[r2SCAN+rVV10] monoclinic P21/c ZrO2 doped with 25% Ge on the cation sites, relaxed lattice parameters and positions (zero stress), one Zr24Ge8O64 SQS, no configurational averaging (remark: not checked against measurements; the monoclinic phase is strongly distorted): bulk modulus (Voigt–Reuss–Hill average) = 167 GPa, G_VRH = 62 GPa
[r2SCAN on r2SCAN+rVV10 geometries] hydroxylated monoclinic HfO2(-111), with 2.3 terminal OH and 2.3 bridging OH per nm², Si atom (bonded to 3 H and Si) of intact adsorbed Si2H6, coverage 0.76 per nm²: Si Bader charge (ground state) = 1.99 e, Q_Bader of Si (final state, incl. core-hole charge) = 0.89 e, increase in the adsorbate's Bader electron population with the core hole (an overestimate of the charge transfer) = 0.20
[r2SCAN] low-density amorphous InGaZnO4 (5.53 g/cm³), O atom (bonded to 1 In and 2 Ga; 2.96 Å from the defect) at interstitial H (charge -1; as a hydroxyl; nearest metals In at 2.5 Å, Ga at 2.5 Å, Ga at 2.6 Å, Zn at 2.6 Å and In at 3.1 Å) (remark: such values missed their lab check; a learned potential made the glass; metals trap two of the electrons, and in HSE06 such forms are almost never as stable as charge +1; includes a lasting rearrangement of the glass; the sign means little, as η is near 1): C_Q (e²qQ/h) of ¹⁷O = 4.80 MHz, η_Q = 0.92
[r2SCAN] Si in Fd-3m, cleavage through a sheet of Ge on Si sites in the (110) plane, 1.19 Ge per nm² or 1 per 4 primitive cells of the plane, neutral cell, cut between atomic planes 1.92 Å apart, with Ge on the relaxed surface after cleaving: WF (of the face with Ge) = 5.13 eV
[PBEsol on r2SCAN geometries] cubic metallic rhodium (Rh) in No. 225, Ca_Rh at the ISF on the (111) plane (remark: not checked against measurements): E_seg at the site nearest the fault plane, negative for binding = -0.232 eV
[r2SCAN with semicore states] amorphous In-Ga-O with In:Ga = 1:2, O atom (bonded to 1 In and 2 Ga at 1.84 to 2.21 Å), sample 2, generated by quenching, no defect introduced (remark: such values missed their lab check; a learned potential made the glass): C_Q (e²qQ/h) of ¹⁷O = -2.90 MHz
[r2SCAN+rVV10] polar orthorhombic (Pca21) ZrO2 with Al on 6.25% of the cation sites, compensating vacancies on 1.56% of the O sites and uncompensated vacancies on 1.56% of the O sites, stress-free, one quasi-random Zr30Al2O62 cell, uniform polarization reversal with the polar and spacer layers swapping roles: mean anion displacement relative to the cations = 0.459 angstrom, Z* of an anion averaged over its travel = -2.00 e
[r2SCAN] Ga2O3 with an amorphous structure, O atom (bonded to 3 Ga; 3.84 Å from the defect) at an O vacancy holding two H (charge +2; as one H on metal and a hydroxyl; the missing O was bonded to 4 Ga; nearest metals Ga at 1.8 Å, Ga at 2.1 Å, Ga at 2.2 Å, Ga at 2.4 Å and Ga at 3.3 Å) (remark: such values missed their lab check; a learned potential made the glass): C_Q (e²qQ/h) of ¹⁷O = 4.37 MHz, η_Q = 0.38
[RPA+rSE@PBEsol//r2SCAN+rVV10] AlMe2Cl adsorbed on α-quartz SiO2(0001) with 9.7 F per nm², molecular adsorbate, areal density 0.70 nm⁻² (remark: not checked against measurements; counts from the monomer, though the vapour can be largely dimers; at best metastable, as a reacted form is lower in r2SCAN+rVV10): E_ads (negative for stable adsorption) = -0.47 eV
[r2SCAN on HSE06 geometries] diamond (carbon), (V_C + H_i) complex, charge 0, spin 3/2, about C3v symmetry, nucleus: C with 4 C at 1.53 to 1.55 Å, 2.39 Å from the atom with the most spin, mean of 9 alike (remark: a state with opposed spins is lower; not HSE06's ground state; in a test radical the isotropic part was over 25% off the all-electron value): ¹³C isotropic hyperfine parameter a_iso = 13.3 MHz, axial component b of the carbon-13 hyperfine tensor (A∥ = a + 2b) = 1.99 MHz
[HSE06-D3//r2SCAN+rVV10] HF adsorbed on fluorinated bixbyite Y2O3(111), with 9.3 F per nm², coverage 0.52 per nm², intact (remark: not checked against measurements; one of several forms of this termination; at best metastable, as a reacted form is lower in r2SCAN+rVV10): E_ads (negative for stable adsorption) = -0.79 eV
[ωB97M-V//ωB97X-D3(BJ)] gaseous Mo(EtCp)H2⁻, quintet, anion of: (ethylcyclopentadienyl)dihydridomolybdenum (remark: a ground state's spin is unsure): ΔE(quintet → triplet) excluding zero-point energy = 0.11 eV
[PBEsol + Kubo-Greenwood] cubic cobalt monoaluminide (CoAl) in No. 221, random substitution of cobalt by aluminum, c = 2.8/100 per lattice site, or 6% relative to Co sites only, static ions, directional average (remark: not checked against measurements; over 15% unsure, as the sampled cells differ; the extrapolation to zero broadening is over 20% unsure): residual resistivity ρ_0 = 46.1 uOhm cm, concentration-normalised residual resistivity of the defects = 16 μΩ cm per % of sites
[transition-state theory on optB88-vdW//r2SCAN+rVV10] amorphous Si3N4 with surface densities of 4.3 NH2 and 4.3 NH per nm², reaction N-H* + HfI4 → N-HfI3* + HI at a full inhibitor layer of acetylacetone (enol) (bound by Hacac + NH2* → C5H7O2* + NH3; 3.4 per nm²), 1.16 nm² supercell, gas pressure 10 Pa (remark: not checked against measurements; from a constrained structure, not a true saddle; its edge-sharing tetrahedra may be unusually reactive; one patch of a glass that a learned potential made; other bonds change too; the slab has a lower form; with estimated vibrations): log10(k/s⁻¹) from the adsorbed state at 250 °C = -41.4
[HSE06 on r2SCAN geometries] amorphous Ga-Zn-O with Ga:Zn = 1:2, O atom (bonded to 1 Ga and 2 Zn; 2.81 Å from the defect) at an O vacancy (charge +2; the missing O was bonded to 2 Ga and 2 Zn; nearest metals Zn at 1.6 Å, Zn at 2.1 Å, Ga at 2.4 Å, Ga at 2.9 Å and Zn at 3.1 Å) (remark: such values missed their lab check; a learned potential made the glass; includes a lasting rearrangement of the glass): C_Q (e²qQ/h) of ¹⁷O = 3.73 MHz
[r2SCAN] amorphous In-Ga-Zn oxide (In:Ga:Zn = 4:2:3), interstitial H (charge 0; as H on metal; nearest metals In at 2.0 Å, In at 2.2 Å, Ga at 2.3 Å, In at 2.5 Å and In at 3.3 Å) (remark: not checked against measurements; a learned potential made the glass; this form is never the stable one in HSE06): standard deviation of the full EPR spectrum due to In, Ga and H hyperfine splittings = 25.8 mT, rms width of the whole ESR spectrum from In, Ga and H hyperfine coupling with the dominant nucleus omitted = 19.6 mT, spin participation ratio (as a fraction of a cell of about 170 atoms) = 0.035